Formula & System & Functional & Remark & Gibbs energy of the third intermediate relative to the separated reactants (adduct, 25 °C) [kJ/mol] & Gibbs energy of the fourth transition state relative to the separated reactants (Si-N breaks, 25 °C) [kJ/mol] & Gibbs energy of the product complex relative to the separated reactants (25 °C) [kJ/mol] \\
\hline
aqueous cleavage of the Si-N bond of the silicon oxynitride cluster model Si(OSiH$_{3}$)(NH$_{2}$)$_{2}$-NHSiH$_{3}$ by HF with HCl & associative reaction path, 1 M etchant as a preformed complex, 3 added explicit waters & LC-ωPBE-D3(BJ)/SMD//B3LYP-D4 & this method missed its lab check & -135.6 & -98.4 & -124.2 \\